| Compound | System | Theory | Remark | In 3d core-level shift (CLS) from the mean In binding energy in the pristine film [eV] |
|---|---|---|---|---|
| amorphous InGaZnO4 with a low mass density of 4.75 g cm⁻³ | In atom (with a share of the trapped electrons; neighbours O at 2.14, 2.17, 2.19 and 2.54 Å; nearest metal Ga at 2.62 Å; 1.91 Å from the defect) at an O vacancy (charge 0; the missing O was bonded to 2 In and 1 Ga; nearest metals Ga at 1.9 Å, In at 1.9 Å, In at 2.4 Å, Zn at 3.3 Å and Zn at 3.4 Å) | r²SCAN ΔSCF | not checked against measurements; a learned potential made the glass; the structure isn't a minimum in HSE06 | 0.12 |